{"formula": "amorphous Si46Sn15Te39", "xc": "r2SCAN with HSE06's shift", "remark": "a learned potential made the glass; this method failed a lab check: Tauc gap, between like materials", "computed optical band gap E_g from the Tauc plot [eV]": 0.820}
{"formula": "amorphous Hf0.62La0.38O1.81", "xc": "r2SCAN+rVV10", "remark": "a learned potential made the glass", "optical relative permittivity ε_opt": 4.29, "ε(0)": 23.9}
{"formula": "amorphous Ta0.58La0.42O2.08", "xc": "r2SCAN+rVV10", "remark": "a learned potential made the glass; this method failed its lab check; its conductivities tend to be low", "Allen–Feldman thermal conductivity κ_AF at 300 K [W m⁻¹ K⁻¹]": 0.686, "thermal diffusivity (300 K) [mm²/s]": 0.311}
{"formula": "amorphous Al0.5N0.5", "case": "Al-site Sc (ScAl), site average", "xc": "hybrid DFT (HSE06)", "remark": "this method failed its lab check in oxides; a learned potential made the glass; the carrier often lies away from the defect", "(+/0) defect level above the top of the valence band [eV]": 0.42, "(+/0) defect level below the bottom of the conduction band [eV]": 3.10, "(0/-) defect level above the top of the valence band [eV]": 3.39, "(0/-) defect level below the bottom of the conduction band [eV]": 0.13}
{"formula": "amorphous Si0.71Sr0.29O1.71", "xc": "a learned potential", "mass density ρ_m [g/cm³]": 2.965, "atomic number density [atoms/nm³]": 66.532, "mean cation co-ordination number": 4.793}
{"formula": "amorphous Hf48Al40Zr12 oxide", "xc": "r2SCAN+rVV10", "remark": "a learned potential made the glass", "Cahill minimum lattice thermal conductivity at 300 K [W m⁻¹ K⁻¹]": 1.1, "high-temperature minimum thermal conductivity (Cahill model) [W m⁻¹ K⁻¹]": 1.3, "compressional wave velocity [km/s]": 5.66, "transverse acoustic velocity [km/s]": 2.95}
{"formula": "amorphous Ge47Sb19Se34", "xc": "r2SCAN+rVV10", "remark": "a learned potential made the glass; this method failed its lab check; its conductivities tend to be low", "κ_AF at 100 K [W m⁻¹ K⁻¹]": 0.171, "κ_AF at 150 K [W m⁻¹ K⁻¹]": 0.183, "κ_AF at 200 K [W m⁻¹ K⁻¹]": 0.188, "κ_AF at 250 K [W m⁻¹ K⁻¹]": 0.190, "κ_AF at 400 K [W m⁻¹ K⁻¹]": 0.193, "κ_AF at 500 K [W m⁻¹ K⁻¹]": 0.193}
{"formula": "amorphous Ti0.74Ta0.19Ba0.07O2.025", "xc": "r2SCAN+rVV10", "remark": "a learned potential made the glass", "average Born effective charge of Ba [e]": 2.98, "average Born effective charge of O [e]": -2.61, "average Born effective charge of Ta [e]": 6.45, "average Born effective charge of Ti [e]": 5.22}
{"formula": "amorphous In11Si31Te58", "xc": "DFT (r2SCAN)", "remark": "a learned potential made the glass", "ε_s": 12.122}
{"formula": "amorphous B22N28Ta50", "xc": "DFT (r2SCAN)", "remark": "a learned potential made the glass; this method failed its lab check", "thermal conductivity at 300 K [W m⁻¹ K⁻¹]": 3.36, "electronic thermal conductivity at 300 K [W m⁻¹ K⁻¹]": 2.84, "phonon thermal conductivity at 300 K [W m⁻¹ K⁻¹]": 0.51}
{"formula": "amorphous Zn0.58Ga0.24Si0.18O1.3", "xc": "r2SCAN+rVV10", "remark": "a learned potential made the glass", "material density [g/cm³]": 4.69}
{"formula": "amorphous Si0.73Al0.27O1.865", "xc": "r2SCAN with HSE06's shift", "remark": "a learned potential made the glass", "computed optical band gap E_g from the Tauc plot [eV]": 6.706, "refractive index (633 nm)": 1.508}